Calculated properties

Formula; Symmetry; Theory; Mean distance from the Au site to its 3 nearest neighbours [Å]
Ba3Au2P4; C2/m; GGA-PBEsol; 2.484